Computed values

Na<sub>2</sub>BeGeAs<sub>2</sub> (P3m1), neutral Ge-on-As antisite defect (GeAs) (next to 3 Ge), 54-atom cell, from the pure elements; DFT-HSE06 (remark: doubtful: it includes the strain energy of another functional's geometry); energy of formation 1.45 eV